Computed values

According to r2SCAN, the (010) facet of orthorhombic NaCaAsO₄ (space group Pnma, no. 62) (a half layer of Na termination above O) has a computed E_g,surf of 3.91 eV.

According to r2SCAN, the (112̄0) facet of 6H-zinc sulphide (ZnS termination above ZnS) has a computed E_g,surf of 2.73 eV.

According to r2SCAN, the (101) facet of scheelite-type calcium selenate (Ca termination above O) has a computed E_g,surf of 4.22 eV.

According to r2SCAN+rVV10, the (001) facet of orthorhombic rubidium cadmium bromide (space group Pnma, no. 62) (Br termination above Rb) has a computed E_g,surf of 3.25 eV.

According to r2SCAN+U, the (110) surface of BaNiPdO4 (space group Imma) (ending in half a plane of Ba over 2 O) has a computed E_g,surf of 0.16 eV.

At the r2SCAN level, the (100) facet of orthorhombic CaSc₂S₄ (space group Pnma, no. 62) (Ca termination above S) shows a computed E_g,surf of 1.65 eV.

According to r2SCAN+rVV10, the (110) facet of half-Heusler ThRhSb (ThRhSb termination above ThRhSb) has a computed E_g,surf of 0.40 eV.

At the r2SCAN level, the (100) facet of orthorhombic ZnSn₂O₅ (space group Cmcm, no. 63) (ZnSn₂O₅ termination above ZnSn₂O₅) shows a computed E_g,surf of 1.63 eV.

At the r2SCAN level, the (100) facet of cubic ordered Sn₀.₅Ge₀.₅F₃ (space group Fm3̄m, no. 225) (F termination above SnGeF₄) shows a computed E_g,surf of 3.90 eV.

According to r2SCAN, the (112̄0) facet of rhombohedral ZnGa₄As₄S (space group R3m, no. 160) (ZnGa₄As₄S termination above ZnGa₄As₄S) has a computed E_g,surf of 1.04 eV.

According to r2SCAN+rVV10, the (010) facet of orthorhombic BaSrZnAs₂ (space group Cmc2₁, no. 36) (Ba termination above As) has a computed E_g,surf of 0.71 eV.

At the r2SCAN+U level, the (112̄0) facet of rhombohedral Ca₄NiO₆ (space group R3̄c, no. 167) (2 Ca termination above 2 O) shows a computed E_g,surf of 1.69 eV.

At the r2SCAN level, the (101̄0) facet of 2H-zinc selenide (ZnSe termination above ZnSe) shows a computed E_g,surf of 1.92 eV.

At the r2SCAN+rVV10 level, the (10-1) surface of C24H28B2CaN16O2 (space group P-1) (ending in H over H and HN) shows a computed E_g,surf of 4.59 eV.

At the r2SCAN+U level, the (111) facet of wolframite-type nickel molybdate (O termination above O and O) shows a computed E_g,surf of 2.46 eV.

According to r2SCAN, the (100) facet of clinosafflorite (cobalt diarsenide) (As termination above Co) has a computed E_g,surf of 0.00 eV.